First-principles data

a-InGaZnO₄ functionalized with OH at 6.9 groups/nm², O atom (in AlClHO; bonded to H and Al, and to Zn of the surface) of the adsorbed product of the step O-AlCl2* + H2O → O-AlCl(OH)* + HCl (earlier: AlCl3 monomer binds at O-H and loses Cl as HCl), at a coverage of 0.86/nm²; r2SCAN ΔSCF on r2SCAN+rVV10 geometries (remark: not checked against measurements; one small patch, and a learned potential made the glass; the surface is metastable, as it has a lower form; the product may have lower forms); core-level O 1s binding-energy shift (relative to O bonded to 2 H in gaseous H2O): -3.23 eV; initial-state part of the O 1s shift (relative to O bonded to 2 H in gaseous H2O): -0.35 eV; final-state (screening) part of the O 1s shift (relative to O bonded to 2 H in gaseous H2O): -2.88 eV
α-quartz SiO₂ in P3₂21, carbon interstitial, charge -2, atom: O with 1 C at 1.45 Å and 1 Si at 1.72 Å, part of the defect; HSE06 ΔSCF on r2SCAN geometries (remark: such values missed their lab check); core-level O 1s binding-energy shift (relative to the perfect crystal): -4.21 eV